r²SCAN gives La6Ir3Ga (Amm2) a magnetic moment per atom of 0.00 μ_B/atom.